| formula | symmetry | system | method | remark | result |
|---|---|---|---|---|---|
| MgZn₂N₂(112̄0) | P3̄m1, No. 164 | 8.3 Å film | LDA | doubtful: it includes the strain energy of another functional's geometry | surface energy 1.96 J/m² |
| SrCuO₂ | Cmcm, No. 63 | - | optB86b-vdW+U | - | density of states within about 0.4 eV of the Fermi level 0.163 states/eV per atom |
| YIr₂GaSi | P4/nmm, No. 129 | substitutional Lu impurity at the Y site, 1 in 8 | r2SCAN | - | substitution energy 0.15 eV |
| ScIr₂NiB | P4/mmm, No. 123 | neutral vacant Sc site, 30-atom cell, from the pure elements | PET-OMat-S (machine-learned potential) | - | formation energy 4.85 eV |